H4K4NiPt (P4/mmm, no. 123), -3% [110] uniaxial strain, lateral dimensions fixed | MACE-MPA-0+D3(BJ) (machine-learned potential) | lowest zone-center optical phonon frequency (negative if imaginary): 30.97 cm^-1
BaO6SrTi2 (R3m, no. 160) | PBEsol | lowest zone-center optical phonon frequency (negative if imaginary): 84.04 cm^-1 | average high-frequency dielectric constant: 6.199 | n∞ (orientational average): 2.490 | linear birefringence (e-ray index minus o-ray index): -0.048; vs experiment: Ba0.5Sr0.5TiO3 (alloy, Pm-3m): electronic permittivity = 5.72 (298 K, square of refractive index, film deposited at 40% OMR, refractive index squared), refractive index = 2.37 (film, at 600 nm, 298 K)